First-principles data

## cyclo[C(CHC)CHCHCHCH](ads) + O(ads) → cyclo[C(CC)CHCHCHCH](ads) + OH(ads) on Mo(110)
RPBE//rev-vdW-DF2 results
transition-state energy relative to the separately adsorbed reactants: 1.95 eV

## reaction Ru(MeCp)* + O* → Ru* + cyclo[C(CH3)(O)CHCHCHCH]* on Ru(0001)
r2SCAN+rVV10//rev-vdW-DF2 results
remark: the same calculation in rev-vdW-DF2 missed its lab check; only an estimate, as no saddle converged
transition-state energy relative to the separately adsorbed reactants: 1.73 eV